We ran r²SCAN + one-dimensional multiphonon theory with HSE06 coupling on an O monovacancy paired with a Ga antisite on the Zn site (VO–GaZn) in monoclinic InGaZnO4 (IGZO) (P2/m, #10) (ordered-cation model, O site with local environment In×3, Zn×1, mean 2.12 Å, N↑ − N↓ equivalent to 0 μB at q = +3 and 1 μB at q = +2) (remark: one charge is never the lowest (negative U); the pair isn't bound at some charges; from an extrapolated curve; near or past the s-wave limit, so it only shows fast capture; such values missed their lab check badly, and real capture can be far faster) and found that its electron trapping cross-section at 300 K, direct multiphonon mechanism, trap charge +3 before capture is 5.2e-12 cm².